CsAlBiH (space group P3m1, No. 156) by PBEsol -> mean electron mass 0.06 electron masses
InAl3O6 (space group R-3, No. 148) by ωB97X -> calculated band gap 10.74 eV
HfZrMoN3 (space group P63mc, No. 186) by PET-OMat-S (machine-learned potential) -> elastic constant C44 109.8 GPa, Poisson's ratio (Hill average) 0.306, longitudinal speed of sound in a polycrystal 6.412 km/s, transverse speed of sound in a polycrystal 3.388 km/s, elastic Debye temperature 503.9 K
MgFeO4 (space group Pnc2, No. 30) by MACE-MPA-0 (machine-learned potential) -> shear modulus (Hill average) 44.91 GPa, Young's modulus (Hill average) 116.8 GPa, Poisson's ratio (Hill average) 0.301, longitudinal speed of sound in a polycrystal 6.511 km/s, transverse speed of sound in a polycrystal 3.477 km/s, elastic Debye temperature 524.1 K
TiWC (space group Pmn21, No. 31) by HSE06 (remark: doubtful: it includes the strain energy of another functional's geometry) -> energy of formation -0.56 eV per atom
Sr2CrNbO6 (space group C2/m), at 4 GPa by r2SCAN+rVV10 (remark: not the ground state) -> net moment 0.30 μB per atom
RhGeO4 (space group Cmmm, No. 65), ε = +2% along [010], all other strain components zero by r2SCAN (remark: without LO-TO splitting) -> top optical phonon 777 cm⁻¹
Hf2Pt2AlSb (space group I-42d, No. 122) by PET-OMAD-S (machine-learned potential) -> volume 20.2 Å³ per atom
Sc2HfIr2 (space group P-3m1, No. 164), ε = +2.25% along [11-20], all other strain components zero by r2SCAN -> lowest optical phonon at the zone centre (negative if imaginary) 114.0 cm⁻¹
HgCd4STe4 (space group R3m), +0.8% biaxial strain in the (0001) plane by r2SCAN -> volume 33.5 Å³ per atom
RhF3 (space group R-3c, No. 167) by MS2 (remark: doubtful: it includes the strain energy of another functional's geometry) -> energy of formation -1.57 eV per atom [experiment: formation enthalpy = -143.6 kcal/mol (298 K)]
HfTiTaN3 (space group I4mm, No. 107) by PBEsol -> lowest optical phonon at the zone centre (negative if imaginary) 111.6 cm⁻¹
Au2AgIn2Sn (space group P-4m2, No. 115) by PET-OMAD-S (machine-learned potential) (remark: without LO-TO splitting) -> top optical phonon 153 cm⁻¹
AuSb (space group Cmcm, No. 63) by vdW-DF (remark: doubtful: it relaxed to a cell whose proportions differ from the given one's by over 8%) -> density of states within about 0.2 eV of the Fermi level 0.523 states/eV per atom, mean Fermi velocity 7.020 10⁵ m/s
W2RuNi (space group Pmm2), +2% uniaxial strain along [001] by r2SCAN-L -> volume 14.3 Å³ per atom
CdHe2SnF6 (space group Fm-3m, No. 225) by mBJ -> calculated smallest direct gap 7.173 eV
Hf2Al (space group P-62m, No. 189), at the lattice parameters of Ti2Al by PBEsol -> density of states within about 0.2 eV of the Fermi level 0.698 states/eV per atom
In3PAs2 (space group Imm2, No. 44) by rMS-RPBEl -> energy of formation -0.22 eV per atom
ZnCo2Ga (space group Fm-3m, No. 225) by PBEsol (remark: doubtful: the average over energy may be far from the value at the Fermi level itself, and can even change the other way) -> density of states within about 0.2 eV of the Fermi level 0.590 states/eV per atom
Al5As4Sb (space group Imm2) by r2SCAN+D3(BJ)-ATM -> volume 23.8 Å³ per atom
ZnS (space group P3m1, No. 156), +1% (11-20) biaxial strain by r2SCAN -> calculated band gap 2.60 eV [experiment: unstrained ZnS (phase not stated): band gap = 3.67 eV]
Co2N (space group Pnnm, No. 58), +1.6% (001) biaxial strain by mBEEF -> density of states within about 0.2 eV of the Fermi level 0.749 states/eV per atom, energy relative to the unstrained cell 6.037 meV/atom, mean in-plane stress, positive in tension 6.691 GPa
In4AlGaN6 (space group Pm, No. 6) by SOGGA11 -> bulk modulus 149 GPa
MgHg3Te4 (space group P-43m, No. 215) by PBEsol -> bulk modulus 40 GPa
TaMo2 (space group Cmcm, No. 63) by PBEsol -> density of states within about 0.2 eV of the Fermi level 0.464 states/eV per atom, shear modulus (Hill average) 115.0 GPa, Young's modulus (Hill average) 300.5 GPa, Poisson's ratio (Hill average) 0.306, longitudinal speed of sound in a polycrystal 5.651 km/s, transverse speed of sound in a polycrystal 2.986 km/s
Ba2Ag (space group I4/mmm, No. 139) by PET-OMAD-S (machine-learned potential) -> lowest optical phonon at the zone centre (negative if imaginary) 47.81 cm⁻¹
MgCd4O5 (space group I-4, No. 82), uniaxial [001] strain of -1.5% by LDA -> calculated band gap 0.19 eV
Ni3InSn2 (space group P6/mmm, No. 191), +1.5% (0001) biaxial strain by LDA -> calculated band gap 0.00 eV
HfTi2GeO8 (space group Imm2, No. 44) by r2SCAN -> density 6.150 g/cm³, mean distance to the nearest neighbour 1.926 Å, lattice constant a 6.487 Å, lattice constant b 6.562 Å, lattice constant c 6.024 Å, mean distance from the Ti site to its 6 nearest neighbours 1.971 Å
Cd2Hg2SeS2Te (space group Pm), +1% uniaxial strain along [010] by PBEsol (remark: without LO-TO splitting) -> top optical phonon 261 cm⁻¹
Rh2NiCu4 (space group I4/mmm, No. 139), at the lattice parameters of Rh2NiZn4 by HISS -> density of states within about 0.2 eV of the Fermi level 0.264 states/eV per atom, spin polarisation near the Fermi level -25.85 %, largest spin moment on one atom 0.946 μB
AsSeCl (space group P3m1, No. 156), at 2 GPa by HSE06+D3 (remark: without LO-TO splitting) -> top optical phonon 297 cm⁻¹